Task: estimate the SevenNet-l3i5 (machine-learned potential) result for MgCo6Si6 [P6/mmm].
Answer: wavenumber of the lowest-lying optical phonon at the Brillouin zone centre (negative if imaginary) -65.22 cm^-1

Task: estimate the GFN1-xTB (tight binding) result for hexagonal close-packed ruthenium metal (under biaxial strain of -3.6% in the (11-20) plane, other dimensions fixed).
Answer: wavenumber of the lowest-lying optical phonon at the Brillouin zone centre (negative if imaginary) 189.9 cm^-1

Task: estimate the r2SCAN result for titanium monosilicide [Cmmm] (ε_biax = +4.5% in the (001) plane).
Answer: wavenumber of the lowest-lying optical phonon at the Brillouin zone centre (negative if imaginary) 132.1 cm^-1

Task: estimate the PBE result for ordered CuTe0.5Se0.5 [P-6m2].
Answer: wavenumber of the lowest-lying optical phonon at the Brillouin zone centre (negative if imaginary) 78.77 cm^-1

Task: estimate the PET-MAD-S 1.6 (machine-learned potential) result for ScLiSn [F-43m].
Answer: wavenumber of the lowest-lying optical phonon at the Brillouin zone centre (negative if imaginary) 170.2 cm^-1

Q: What does MACE-MPA-0 (machine-learned potential) give for lithium niobite (LiNbO2) (under biaxial strain of +1% in the (0001) plane, other dimensions fixed)?
A: The wavenumber of the lowest-lying optical phonon at the Brillouin zone centre (negative if imaginary) is 61.34 cm^-1.

Q: What does PBEsol give for Ca2H3NO6 [P-62m]?
A: The wavenumber of the lowest-lying optical phonon at the Brillouin zone centre (negative if imaginary) is 12.11 cm^-1, the average electronic part of the relative permittivity is 3.075, the long-wavelength index of refraction (isotropic average) is 1.754 and the Δn (n_e − n_o) is -0.117.

Task: estimate the MACE-MPA-0 (machine-learned potential) result for AgAl [Pmmn].
Answer: wavenumber of the lowest-lying optical phonon at the Brillouin zone centre (negative if imaginary) 81.89 cm^-1

Task: estimate the MACE-MPA-0 (machine-learned potential) result for ordered AlP0.25As0.75 [Amm2].
Answer: wavenumber of the lowest-lying optical phonon at the Brillouin zone centre (negative if imaginary) 81.00 cm^-1

Q: What does LDA give for a sheet of ZrTe2?
A: The wavenumber of the lowest-lying optical phonon at the Brillouin zone centre (negative if imaginary) is 100.1 cm^-1.

Task: estimate the PBE result for nickel monoaluminide [R-3m] (under biaxial strain of +1.6% in the (0001) plane, other dimensions fixed).
Answer: wavenumber of the lowest-lying optical phonon at the Brillouin zone centre (negative if imaginary) 186.9 cm^-1

Q: What does PBEsol give for ordered Ge0.75Si0.25 [R3m]?
A: The wavenumber of the lowest-lying optical phonon at the Brillouin zone centre (negative if imaginary) is 64.99 cm^-1.